SnPt2Se6 in #164 (+1% biaxial strain in the (0001) plane) was studied in r2SCAN+D3(BJ), where its length of lattice vector a equals 3.794 angstrom, its c equals 16.50 angstrom, its ρ equals 7.936 g/cm³, its mean nearest-neighbour distance equals 2.586 angstrom, its shortest Se–neighbor distance in the first coordination shell equals 2.524 angstrom and its maximum first-shell bond length around selenium equals 2.705 angstrom.
Ba2Au4ZnGaIn2 in C222 was studied in PBEsol+D3(BJ) (remark: doubtful: it includes the strain energy of another functional's geometry), where its E_form equals -0.51 eV/atom.
RuAgZnSn in #216 (on the lattice of RuRhZnSn) was studied in HSE06 hybrid DFT (remark: doubtful: differences from other cells or methods may come from unequal k-meshes, smearings or other settings; without LO-TO splitting), where its maximum zone-center phonon frequency (no LO-TO splitting) equals 206 cm-1.
Ba2ZnF6 in P-3m1 (-1.5% uniaxial strain along [0001]) was studied in DFT-LDA, where its E_strain equals 1.065 meV/atom and its applied uniaxial stress (σ > 0 for tension) equals -1.720 GPa.
Within OFR2, LaPtGe2Al in I4mm is found to have an electronic DOS in a window of about ±0.2 eV centered on the Fermi energy of 0.379 states/eV per atom.
Cr6PdPtN2 in #225 was studied in HSE12s, where its electronic DOS in a window of about ±0.2 eV centered on the Fermi energy equals 0.316 states/eV per atom.
GeTe2 in P21/c was studied in HSE06+D3(BJ) (remark: doubtful: the gap is so narrow that the bands may be crossed or inverted), where its calculated energy gap equals 0.14 eV. As measured, GeTe2 (amorphous) has an optical gap of 0.85 eV (film, as-deposited, 100 nm thick, Tauc plot).
HfAlC2 in #123 (+1.2% uniaxial strain along [001]) was studied in DFT (PBEsol) (remark: without LO-TO splitting), where its maximum zone-center phonon frequency (no LO-TO splitting) equals 628 cm-1.